Calculated properties

HSE06 predicts that RhSbS3 [Pnma] has a computed lowest direct bandgap of 1.75 eV, a computed E_gap with SO coupling of 1.23 eV and a computed minimum direct band gap with spin-orbit coupling of 1.72 eV.

r2SCAN gives LaPdCu₄ [F4̄3m] an imaginary part of the interband dielectric function at 3 eV of 12 and an imaginary part of the interband dielectric function at 5 eV of 9.7.